crystal & space group & case & method & remark & surface energy [J/m2] \\
\hline
Nb3VN4 & P-6m2 & (11-20) surface, 7.3 Å film & r2SCAN & doubtful: it includes the strain energy of another functional's geometry & 2.67 \\
TiNbSi4 & F222 & (110) surface, 6.2 Å film & PBE & doubtful: it includes the strain energy of another functional's geometry & 2.42 \\